compound	case	method	remark	¹⁷O quadrupolar coupling constant C_Q [MHz]	ηQ
reduced-density amorphous InGaZnO4 (ρ = 4.75 g cm⁻³)	O atom (bonded to 2 Ga and 1 Zn; 3.24 Å from the defect) at interstitial H (charge +1; as a hydroxyl; nearest metals Ga at 2.4 Å, In at 2.6 Å, Zn at 2.8 Å, Ga at 3.2 Å and Zn at 3.3 Å)	r2SCAN meta-GGA	such values missed their lab check; a learned potential made the glass	4.78	0.49